Calculated properties

| Formula | Case | Theory | Remark | Density of atomic contacts across the interface between film-side O and electrode-side Ru [per nm²] | min. contact length (film O to electrode Ru) [Å] | Interatomic distance averaged over O(film)···Ru(electrode) contacts [Å] | Density of atomic contacts across the interface between film-side Pb and electrode-side O [per nm²] | min. contact length (film Pb to electrode O) [Å] | Interatomic distance averaged over Pb(film)···O(electrode) contacts [Å] |
|---|---|---|---|---|---|---|---|---|---|
| shorted SrRuO3(001)/PbTiO3(001)/SrRuO3(001) MFM stack (tetragonal P4mm ferroelectric, RuO2 electrode termination) | 17 cation planes thick, ending in PbO, cubic perovskite SrRuO3 strained to fit the film, abrupt single-domain model, with La in place of all the outermost cations at its top interface, polarized away from the top interface, reached by spontaneous reversal from the opposite polarity, at the interface that the polarization points toward | r2SCAN+rVV10 | not checked against measurements; the film reconstructed here | 6.6 | 2.13 | 2.13 | 26.6 | 2.53 | 2.53 |